At the HSE level, interstitial Si near the interface of Si4O5N2 on Si(001) (4.4 Å into the amorphous Si4O5N2 from interface 1, bonded to 1 N + 1 O at charge +2, bonded to 1 H + 1 N + 1 O + 1 Si at charge 0) (remark: one site in one model; this method missed its lab check) shows a Fermi-contact term A_iso for Si-29, atom of highest spin density, q = +1 of -634.9 MHz.
According to HSE, a Si monovacancy near the interface between SiO₂ and Si(111) (4.7 Å into the Si from interface 2, at a site bonded to 4 Si) (remark: one site in one model; this method missed its lab check) has a Fermi-contact term A_iso for Si-29, atom of highest spin density, q = +1 of -196.4 MHz.